Simulation summary

Within DFT-r2SCAN, WNi₁₅Al₄ intermetallic (space group P4/mmm) is found to have a net magnetic moment of 0.10 μB/atom.

Ca₄RhAg intermetallic (space group C2/c) was studied in DFT-r2SCAN, where its formation energy equals -0.31 eV/atom.

K₂TeSe₃ (space group P2₁/c) was studied in r2SCAN+rVV10 shifted to the HSE06 gap, where its refractive index at 589 nm (at 27° from c) equals 2.34, its refractive index at 589 nm (along b) equals 2.39 and its refractive index at 589 nm (at 12° from a) equals 2.58.

the thallium hafnium tin telluride Tl₂HfSnTe₄ (space group P2/m) was studied in r2SCAN+rVV10, where its nearest neighbours (Hf–Te) equals 2.89 Å, its nearest neighbours (Sn–Te) equals 3.09 Å and its nearest neighbours (Tl–Te) equals 3.33 Å.